formula & system & functional & remark & ΔE_vac vs. the unmodified surface (referenced to the potential deep in the slab) [eV] \\
\hline
initially bare wurtzite ZnO(10-10) with 1.5 O/nm² each replaced by 2 F & 1.34 nm² cell & HSE06//r2SCAN+rVV10 & - & 0.46 \\
initially clean diamond(100)-(2×1) with symmetric dimers after adsorption of 2.0 H atoms per nm² & 1.01 nm² cell & RPBE//r2SCAN+rVV10 & r2SCAN+rVV10 missed its lab check on level shifts; r2SCAN+rVV10's magnetism here may be an artefact & -0.38 \\
α-quartz SiO2(0001) terminated by 9.7 geminal silanols per nm², after OH → Cl exchange of 3.5 per nm² & 1.44 nm² cell & r2SCAN+rVV10 & - & 0.13 \\
monolayer MoS2, after replacing 5.7 S per nm² by 2 O each & 1.40 nm² cell & HSE06//r2SCAN+rVV10 & a rebuilt layer, which a real surface needn't reach & 1.94 \\
Si(100)-(2×1), with one H on each dimer atom, after replacing 3.4 H per nm² by Br & 1.18 nm² cell & r2SCAN+rVV10 & this method missed its lab check on level shifts & 0.65 \\
Si0.5Ge0.5(100), with OH on each dimer's Si and H on its Ge, on alternate sides of the row, after replacing 2.4 OH per nm² by Cl & 1.23 nm² cell & rev-vdW-DF2//r2SCAN+rVV10 & one random arrangement of the alloy; r2SCAN+rVV10 missed its lab check on level shifts & 0.67 \\
hydroxylated cubic bixbyite In2O3(111) (initial bridging OH density 3.4 nm⁻²) at an adsorbed HCl coverage of 0.6 nm⁻² & 1.78 nm² cell & r2SCAN+rVV10 & a rebuilt layer, which a real surface needn't reach & 0.37 \\
Si3N4(0001) (β phase, starting termination 6.0 F/nm² and 6.0 NH/nm², then N → 3 F at 2.0 sites/nm²) & 1.50 nm² cell & RPBE//r2SCAN+rVV10 & a rebuilt layer, which a real surface needn't reach & 0.55 \\
OH-covered m-ZrO2(-111) with 4.5 nm⁻² bridge-bonded OH, after one-for-one F-for-OH exchange of 4.5 OH nm⁻² & 1.33 nm² cell & RPBE//r2SCAN+rVV10 & - & 0.82 \\
originally adsorbate-free Ge(100) with buckled dimer rows in p(2×2) order, with 4.7 Br nm⁻² added by adsorption & 1.28 nm² cell & RPBE//r2SCAN+rVV10 & r2SCAN+rVV10 missed its lab check on level shifts & 1.00 \\
F-substituted fluorinated rutile SnO2(110) (1.6 O/nm² replaced, 2 F per O, starting from 4.7 terminal and 4.7 bridge-bonded F/nm²) & 1.29 nm² cell & r2SCAN+rVV10 & a rebuilt layer, which a real surface needn't reach; sensitive to the slab's thickness & -0.40 \\
initially clean MgO(100) with 2.8 adsorbed HCl molecules per nm² & 1.41 nm² cell & r2SCAN+rVV10 & a rebuilt layer, which a real surface needn't reach & 1.62 \\
initially bare amorphous InGaZnO4 slab with 6.0 O/nm² removed and 2 F added in place of each & 1.16 nm² cell & RPBE//r2SCAN+rVV10 & one patch of a glass that a learned potential made & 0.32 \\
initially clean AlN(10-10) with 9.7 adsorbed HBr molecules per nm² & 0.93 nm² cell & r2SCAN+rVV10 & a rebuilt layer, which a real surface needn't reach & 2.79 \\
hydroxylated α-Al2O3(0001), with 15.3 bridging OH per nm², after replacing 0.7 OH per nm² by F & 1.37 nm² cell & HSE06//r2SCAN+rVV10 & - & 0.15 \\
initially clean α-MoO3(010) slab in which 7.0 oxygen atoms per nm² have each been exchanged for 2 F & 1.29 nm² cell & RPBE//r2SCAN+rVV10 & a rebuilt layer, which a real surface needn't reach; the slab may be too thin & -1.71 \\
aminated m-HfO2(001) (3.8 μ-NH2/nm², 3.8 μ-OH/nm²) + 5.7 adsorbed HCl/nm² & 1.05 nm² cell & HSE06//r2SCAN+rVV10 & a rebuilt layer, which a real surface needn't reach; the starting surface has a lower form & 0.87 \\
hydroxylated anatase TiO2(001), with 4.7 terminal OH per nm², after adsorbing 3.1 HF per nm² & 1.28 nm² cell & RPBE//r2SCAN+rVV10 & - & -0.12 \\
hydroxylated cubic bixbyite Y2O3(111) (initial bridging OH density 3.1 nm⁻²) at an adsorbed HF coverage of 2.1 nm⁻² & 1.94 nm² cell & RPBE//r2SCAN+rVV10 & - & -0.54 \\
GaN(0001), with OH on three in four of the top Ga atoms and H2O on the rest, after replacing 8.6 OH per nm² by Cl & 1.05 nm² cell & RPBE//r2SCAN+rVV10 & a rebuilt layer, which a real surface needn't reach; the polar slab has an unscreened field; the starting surface has a lower form & 1.11 \\
4H-SiC(0001), with one H on each top Si atom, after replacing 3.1 H per nm² by F & 0.98 nm² cell & rev-vdW-DF2//r2SCAN+rVV10 & on the hexagonally stacked one of this polytype's two terraces; r2SCAN+rVV10 missed its lab check on level shifts & 0.53 \\